Simulation summary

Compound  Symmetry  System  Functional  Result  observed
NbBa2Li3N4  C2/c  gap: HSE06, wavelength: 450, height: 90  r2SCAN with the gap of HSE06, with independent particles  highest principal refractive index at 450 nm 2.63  -
NiMg4O5  P-3m1  -  r2SCAN+U  volume 9.3 Å³ per atom  -
Sn12Zn2K4Ge9(101) surface  P42/mmc  -  r²SCAN  surface energy 0.63 J/m²  -
Mn2Li4As3  Imm2  double counting: fixed, bands: r2scan, kelvin: 600, wavelength: 5000  r2SCAN+DMFT at 600 K with no U on the anions and a fixed double counting, paramagnetic, from the conductivity under 0.5 eV  plasma energy of the conductivity under 0.5 eV by DMFT 2.08 eV  -
Be7Pd4Si  P-3m1  -  r²SCAN  formation energy -0.40 eV per atom  -
witherite (barium carbonate)  -  -  r²SCAN  formation energy -2.45 eV per atom  formation enthalpy -1219 kJ/mol (witherite, 298 K)
Ti2CaO5(111) surface  Pmmn  -  r²SCAN  surface energy 0.96 J/m²  -
WTa3Na2K2O12  R3m  -  r²SCAN  net magnetic moment 0.00 μB per atom  -
W5Pd2Si10Bi2  I4/mmm  -  r2SCAN, with independent particles  film's extinction coefficient k at 365 nm 2.34; film's refractive index n at 365 nm 3.69  -
germanium(II) telluride (GeTe)  Pnma  -  r2SCAN+D4  bulk modulus 23 GPa  GeTe (R3m): bulk modulus 49.9 GPa
RuSi3B4C3(11-20) surface  P3m1  -  r²SCAN  work function 4.89 eV  -
ZnIrSc2  Fm-3m  -  PBEsol  density 8.52 g/cm³; states at Fermi level 0.55 per eV per atom  -
BeLiP  P4/nmm  -  r2SCAN+rVV10  bulk modulus 66 GPa  -
AlCsSiO4  Pna21  temperature: 300  Boltzmann equation in PET-MAD, on a structure that the potential relaxed and DFT didn't  share of the lattice thermal conductivity that is tunnelling between modes at 300 K by the Boltzmann equation in a learned potential 29.00 %; share of the heat-carrying phonons' scattering that is by four-phonon collisions at 300 K by the Boltzmann equation in a learned potential 20.0 %; free path beyond which half of the heat is carried at 300 K by the Boltzmann equation in a learned potential 2.1 nm; lattice thermal conductivity along a at 300 K by the Boltzmann equation in a learned potential 0.92 W/(m K); lattice thermal conductivity along b at 300 K by the Boltzmann equation in a learned potential 2.15 W/(m K); lattice thermal conductivity along c at 300 K by the Boltzmann equation in a learned potential 2.50 W/(m K)  -
P4Se3  R3m  -  r2SCAN+rVV10  formation energy -0.04 eV per atom  -
calcium metaniobate (CaNb2O6)  C2/m  -  HSE06  theoretical band gap 5.26 eV  -
ZrGeO4  I41/amd  -  r²SCAN  electronic permittivity by r2SCAN 4.16  -
TiMnGeO5  Pnma  -  r2SCAN+U  volume 12.4 Å³ per atom  -
Ti2HfB6  C2/m  -  r2SCAN+rVV10  volume 9.0 Å³ per atom  -
chalcopyrite copper aluminium disulphide(102) surface  -  -  r²SCAN  surface energy 0.71 J/m²  -
Cs2SnSbF  R3m  -  r2SCAN+rVV10  volume 35.0 Å³ per atom  -
TaTi2HfN4  I4/mmm  -  linear response in r2SCAN  electron-phonon coupling λ 1.69  -
InLuN2  R-3m  temperature: 300  Boltzmann equation in r2SCAN+rVV10  mean lattice thermal conductivity in r2SCAN with dispersion forces at 300 K 16.3 W/(m K); lattice thermal conductivity in its worst direction at 300 K by the Boltzmann equation in r2SCAN 13.43 W/(m K); ratio of the best direction's lattice thermal conductivity to the worst's at 300 K by the Boltzmann equation in r2SCAN 1.32; mean width of the phonons, as a share of their frequency, at 300 K by the Boltzmann equation in r2SCAN 2.16 %; share of the lattice thermal conductivity that is tunnelling between modes at 300 K by the Boltzmann equation in r2SCAN 1.31 %  -
ZrScLaBaO6  C2/m  -  LDA  bulk modulus 173 GPa  -